Q: What does DFT-PBEsol give for TiCoGe in P31m?
A: The density of electronic states g(E) within roughly 0.4 eV on either side of the Fermi level is 0.788 states/eV per atom, the spin polarization near the Fermi level is 1.75 % and the highest spin magnetic moment among all atomic sites is 0.094 μB.

Task: estimate the DFT-r2SCAN result for trigonal MgZn3S2Se2 in P3m1, #156.
Answer: unit cell dimension a 3.952 Å and c-axis length 25.92 Å

Task: estimate the rVV10 result for a two-dimensional structure of trigonal Pb2GeBr6 in P-31m, #162 (layer number N = 1).
Answer: cleaving energy 0.2 J m⁻²

Task: estimate the r²SCAN+rVV10 result for rhombohedral Lu8O8H5F3 in R3m, #160.
Answer: mean atomic volume 12 A^3/atom

Task: estimate the DFT-r2SCAN result for the (001) surface of TiAl12 in Im-3 (3.8 Å film).
Answer: ⟨d_NN⟩ 2.692 Å, film thickness t from the outermost nuclear positions 2.723 Å and minimum interatomic distance 2.674 Å

Task: estimate the MS-B86bl result for a Ni_Hf^{0} center in trigonal hafnium zirconium nickel antimonide (Hf3Zr3NiSb2) in P31m, #157 (27-site supercell, all Δμ = 0 relative to the elemental phases) (remark: doubtful: it includes the strain energy of another functional's geometry).
Answer: ΔE_f 1.2 eV

Q: What does DFT-r2SCAN give for the (100) surface of orthorhombic potassium copper niobium sulfide (K2CuNbS4) in Fddd, #70 (6.9 Å thick film)?
A: The γ_surf is 1.1 J m⁻².

Task: estimate the DFT-r2SCAN result for perovskite-type CdGeO3.
Answer: formation energy from the elements -1.6 eV per atom

Task: estimate the DFT-HSE06 result for hexagonal Co-Ni compound Co4Ni3 in P6_3/m, #176 (remark: doubtful: the cells may be in different spin or electronic states, so their differences needn't come from the stated change).
Answer: density of electronic states g(E) within roughly 0.4 eV on either side of the Fermi level 0.248 states/eV per atom, spin polarization near the Fermi level -12.46 % and highest spin magnetic moment among all atomic sites 2.164 μB

Q: What does DFT-PBEsol give for a v_Fe^{0} center in epsilon-Fe3C (24-atom supercell, C-rich conditions)?
A: The ΔE_f is 2.1 eV.

Task: estimate the DFT-HSE06 result for trigonal Pb2SnSeTe2(11-20) surface in P3m1, #156 (6.7 Å thick film).
Answer: calculated min. direct gap 1.240 eV

Task: estimate the r²SCAN+D3(BJ)-ATM result for a v_Pd^{0} center (next to 8 Pd and 4 Zr) in tetragonal Zr-Pd-Ga compound ZrPd6Ga in P4/mmm, #123 (32-site supercell, all Δμ = 0 relative to the elemental phases).
Answer: ΔE_f 2.1 eV